[DFT (PBE)] HfNbCrN3 (hafnium niobium chromium nitride) (space group P3m1), (11-20) surface plane, 7.9 Å slab (remark: doubtful): surface energy = 2.22 J/m2
[r2SCAN meta-GGA] hcp Pb (space group P6_3/mmc), (10-10) surface plane, 14.9 Å slab: surface energy = 0.29 J/m2; vs measured: Pb (fcc, Fm-3m): mean surface energy 0.61 J/m² (value for 0 K)
[DFT (PBE)] Pt2GeSi (space group Pmn2_1), (100) surface plane, 3.7 Å slab: surface energy = 0.85 J/m2
[SevenNet-l3i5 (machine-learned potential)] Ag2NiSn (space group Pmn21), (100) surface, 6.8 Å film: surface energy = 0.78 J/m2